First-principles data

When the reaction SiH3Cl(g) → SiH2Cl* + H* (dissociative adsorption; SiH2Cl goes to the Ge atom and H to the Si atom) at the two atoms of one dimer (bare Si and bare Ge) on hydrogen-passivated (2×1) reconstruction of the silicon (001) surface, outside the reaction site (2.36 nm² cell) is calculated with HSE06-D3(BJ)//r2SCAN+rVV10 (remark: r2SCAN+rVV10 missed its lab check on barriers), the barrier height referenced to the adsorbed state is 0.19 eV, the relative energy of the transition state (zero = separated reactants) is -0.38 eV and the E_a,rev is 1.91 eV.
When the reaction AsH2C(CH3)3(g) → AsHC(CH3)3* + H* (dissociative adsorption) at the two atoms of one dimer (bare Ge and bare Ge) on clean Ge(001)-(2×1) surface (2.56 nm² cell) is calculated with RPBE//r2SCAN+rVV10 (remark: r2SCAN+rVV10 missed its lab check on barriers), the barrier height referenced to the adsorbed state is 0.67 eV, the relative energy of the transition state (zero = separated reactants) is 0.41 eV and the E_a,rev is 1.06 eV.
We ran ωB97M-V//r2SCAN+rVV10 on the reaction O-H* + AlMe3 → O-AlMe2* + CH4 (AlMe3 = trimethylaluminium) on amorphous HfO2 with 6.7 OH/nm² (1.19 nm² cell) (remark: r2SCAN+rVV10 missed its lab check on barriers; one patch of a glass that a learned potential made) and found that its surface reaction barrier starting from the adsorbed state is 0.63 eV and its ΔE_TS (vs. separated reactants) is -1.12 eV.
We ran rev-vdW-DF2//r2SCAN+rVV10 on the etch step (*O)3Si(OH) + HF(g) + HF(g) → (*O)3SiF + HF(g) + H2O(g) (HF replacing OH, with a second HF as the proton's relay) on amorphous SiO2 with 1.4 free OH per nm² (at the Si that starts bonded to O at 1.62, O at 1.64, O at 1.64 and O at 1.66 Å, whose 1.62 Å bond breaks, 1.45 nm² cell) (remark: r2SCAN+rVV10 missed its lab check on barriers; one patch of a glass that a learned potential made; one site of one small amorphous model; other bonds change too; the surface is metastable, as it has a lower form) and found that its E_act (adsorbed reactants → TS) is 0.59 eV, its transition state energy E_TS referenced to the free reactants is -0.33 eV, its E_a,rev (from adsorbed products) is 0.78 eV and its overall activation energy (maximum energy rise from any state to any later state, desorption included) is 0.73 eV.
We ran HSE06-D3(BJ)//r2SCAN+rVV10 on the reaction PH3(g) → PH2* + H* (dissociative adsorption; PH2 goes to the Ga atom and H to the As atom) at two bonded surface atoms (bare Ga and bare As) on clean Al0.5Ga0.5As(110) (1.36 nm² cell) (remark: r2SCAN+rVV10 missed its lab check on barriers; one random arrangement of the alloy) and found that its barrier height referenced to the adsorbed state is 1.45 eV, its relative energy of the transition state (zero = separated reactants) is 0.49 eV and its E_a,rev is 1.17 eV.
When the reaction SiMe2(tBu)(NMe2) → SiMe2(tBu)* + NMe2* (SiMe2(tBu)(NMe2) = (tert-butyl)(dimethylamino)dimethylsilane) on Ru(0001) (clean surface) (1.01 nm² cell) is calculated with RPBE//r2SCAN+rVV10 (remark: r2SCAN+rVV10 missed its lab check on barriers; a lower path may exist; crowded by its periodic images), the surface reaction barrier starting from the adsorbed state is 1.85 eV and the ΔE_TS (vs. separated reactants) is 2.81 eV.
We ran r2SCAN+rVV10 on the reaction H* + H* → H2(g) (recombinative desorption) at neighbouring atoms of two dimers in one row (Si-H and Si-H) on otherwise clean Si(001)-2×1 at ε∥ = −3.0% (2.22 nm² cell) (remark: this method missed its lab check on barriers; a state with two lone dangling bonds may have a lower, spin-polarized form) and found that its forward activation energy is 2.04 eV and its E_a,rev (from adsorbed products) is 0.31 eV.
When the reaction Cl* + H* → HCl(g) (recombinative desorption) at neighbouring atoms of two dimers in one row (Si-Cl and Si-H) on otherwise clean Si(001)-2×1, with one Sn atom in the nearest like top site that isn't bonded to the site (2.36 nm² cell) is calculated with r2SCAN+rVV10 (remark: this method missed its lab check on barriers; a state with two lone dangling bonds may have a lower, spin-polarized form; the saddle may be that of another motion), the forward activation energy is 2.45 eV, the E_a,rev (from adsorbed products) is 0.08 eV and the overall activation energy, largest rise from any state to a later one, with desorption included is 2.76 eV.
When the reaction O-H* + SiMe3(NMe2) → O-SiMe3* + HNMe2 (first ligand exchange) on hydroxylated monoclinic ZrO2(001), with 7.5 bridging OH per nm² (1.07 nm² cell) is calculated with r2SCAN+rVV10 (remark: this method missed its lab check on barriers), the barrier height referenced to the adsorbed state is 0.68 eV, the relative energy of the transition state (zero = separated reactants) is -0.27 eV, the E_a,rev (from adsorbed products) is 1.21 eV and the overall activation energy, largest rise from any state to a later one, with desorption included is 0.68 eV.
When the reaction AsH3(g) + CH3* → AsH2* + CH4(g) (exchange with a surface group; the molecule's H atom bonds to the surface group's C atom, and the rest of the molecule stays on the surface) at a surface Ga atom on otherwise clean GaAs(001)-c(4×4)α (a neighbouring As bears H, the dimer is the middle one of its block, 1.28 nm² cell) is calculated with RPBE//r2SCAN+rVV10 (remark: not checked against measurements), the barrier height referenced to the adsorbed state is 1.42 eV, the relative energy of the transition state (zero = separated reactants) is 1.40 eV and the E_a,rev (from adsorbed products) is 1.35 eV.
When the reaction OH* + BuCCH → C6H9* + H2O (BuCCH = 1-hexyne) on amorphous Al2O3 with 7.2 OH/nm² (1.11 nm² cell) is calculated with HSE06-D3(BJ)//r2SCAN+rVV10 (remark: r2SCAN+rVV10 missed its lab check on barriers; includes a surface proton's move; one patch of a glass that a learned potential made; the slab has a lower form), the surface reaction barrier starting from the adsorbed state is 1.26 eV.
When the reaction C2H3O2* + H2 → AcOH + H* at a full inhibitor layer of acetic acid (bound by AcOH + OH* → C2H3O2* + H2O; 3.9 per nm²) on amorphous Ta2O5 with 4.7 OH/nm² (1.27 nm² cell) is calculated with ωB97M-V//r2SCAN+rVV10 (remark: r2SCAN+rVV10 missed its lab check on layers' densities and losses; one patch of a glass that a learned potential made; the reference surface relaxed to a lower form; the slab has a lower form), the surface reaction barrier starting from the adsorbed state is 0.98 eV, the ΔE_TS (vs. separated reactants) is 0.87 eV, the final-state energy with products adsorbed, relative to reactants at infinite separation is 0.80 eV, the E(separated products) − E(separated reactants) is 1.86 eV and the gaseous product desorption energy is 1.06 eV.
We ran rev-vdW-DF2//r2SCAN+rVV10 on the reaction Zn(CH3)2(g) + H* → ZnCH3* + CH4(g) (exchange with a surface group; the molecule's C atom bonds to the surface group's H atom, and the rest of the molecule stays on the surface) at a surface P atom on In0.5Ga0.5P(001)-2×2:H (one H on each dimer, 1.28 nm² cell) (remark: not checked against measurements; one random arrangement of the alloy) and found that its barrier height referenced to the adsorbed state is 0.93 eV, its relative energy of the transition state (zero = separated reactants) is 0.48 eV, its E_a,rev (from adsorbed products) is 1.65 eV and its overall activation energy, largest rise from any state to a later one, with desorption included is 0.93 eV.
When the reaction NH2* + AcOH → OAc* + NH3 (AcOH = acetic acid) on AlN(0001), with NH2 on three in four of the top Al atoms and NH3 on the rest (1.00 nm² cell) is calculated with ωB97M-V//r2SCAN+rVV10 (remark: r2SCAN+rVV10 missed its lab check on barriers; a lower path may exist; the polar slab has an unscreened field), the surface reaction barrier starting from the adsorbed state is 2.76 eV, the ΔE_TS (vs. separated reactants) is 2.20 eV and the largest step barrier relative to a minimum on the path is 2.84 eV.
We ran r2SCAN+rVV10 on the reaction MoO2Cl2 → MoO2Cl* + Cl* (dissociative adsorption) on bare hexagonal La2O3(0001) (1.20 nm² cell) (remark: this method missed its lab check on barriers; a higher saddle may lie on the way; a lower path may exist; the saddle covers only a later part of the step) and found that its barrier height referenced to the adsorbed state is 0.50 eV, its relative energy of the transition state (zero = separated reactants) is -2.11 eV, its E_a,rev is 1.08 eV and its effective energy barrier (largest climb from any state to any later state on the path) is 0.50 eV.
When the reaction MoCp2H2 → C10H11Mo* + H* (by C-H scission; MoCp2H2 = bis(cyclopentadienyl)dihydridomolybdenum) on Co(0001) (clean surface) (0.84 nm² cell) is calculated with optB88-vdW//r2SCAN+rVV10 (remark: r2SCAN+rVV10 missed its lab check on barriers; a higher saddle may lie on the way; crowded by its periodic images; the adsorbed molecule has a nearly broken bond), the surface reaction barrier starting from the adsorbed state is 0.55 eV.